DFT results

At the rVV10 level, Sb2AsS2 (C2/m) (at 2 GPa) shows a density of states within about 0.2 eV of the Fermi level of 0.017 states/eV per atom.

At the DFT (r2SCAN) level, RhTi3 intermetallic (Pm-3m) (using the RhAl3 cell parameters) shows a mean distance to the nearest neighbour of 2.717 Å and a mean distance from the Ti site to its 12 nearest neighbours of 2.717 Å.